Calculated properties

Formula  Space group  Case  Functional  Remark  Result
rhombohedral S2Sc4Se  No. 166  Si as a dilute alloying solute  r²SCAN  it replaces Se; with a chemical potential of -3.82 eV for the replaced atom  dissolution energy from the elemental solute -1.86 eV
rhombohedral tin triphosphide (0001) surface  No. 166  top layer Sn, then 3 P  r²SCAN  -  displacement of surface tin atoms away from the middle of the slab -0.06 Å
CaSnO3  R-3  Li on Ca's site, in the growth that favours it most  r²SCAN with HSE06 band edges  -  formation energy at the VBM for charge state +1 1.84 eV; formation energy at the VBM for charge state 0 1.94 eV; formation energy at the VBM for charge state -1 3.22 eV
CaZn3.7Ni1.3  No. 191  randomly mixed alloy  r²SCAN  -  mixing energy -45.8 meV per atom; alloy interaction parameter -0.286 eV per shared site; total spin moment per atom 0.00 μ_B/atom; mass density 6.22 g/cm^3; excess volume over the linear Vegard interpolation between end members -0.5 %
monoclinic zirconium(IV) oxide  -  fluorine at the oxygen position, 4e (0.43, 0.17, 0.66), under optimal growth conditions for forming this defect  r²SCAN with HSE06 band edges  further charges may be stable  defect formation energy E^f for a mid-gap Fermi level -1.70 eV
CsMn2V2O7Cl  Pma2  (001) surface, ending in Mn over Cl, from the bulk band edges  r²SCAN+U  -  EA 3.0 eV
LiNO3  R-3c  (10-14) surface, ending in O over LiNO, from the bulk band edges  r²SCAN  -  ionisation energy 7.6 eV
tetragonal GaNb2Rh2Sb (110) surface  No. 122  top layer GaNb2Rh2Sb, then GaNb2Rh2Sb, from the bulk band edges  r²SCAN  -  EA 3.9 eV